Q: What does r²SCAN+U give for lithium manganese oxide (Li3Mn4O8) (C2/m)?
A: The Li-induced volumetric strain with respect to the empty framework is 9.4 %, the average potential vs. Li metal for complete Li removal is 3.37 V, the average Li binding energy is 3.37 eV per atom, the E_hull of the fully Li-depleted phase (that phase excluded from the hull) is 52 meV/atom and the energy above hull (E_hull) of the Li-free host framework is 52 meV/atom.